1. free-standing (101) slab of tetragonal (P42/nmc) ZrO₂ with 6 cation layers, clean slab co-doped (1 Nb_Zr, 1 N_O) per 45 Å² cell, dopants in the outermost cation layer, indexed on a 3.6 × 3.6 × 5.2 Å cell: r2SCAN+rVV10 (remark: this method missed its lab check) segregation energy from the film's middle (negative if favorable) -0.237 eV per Nb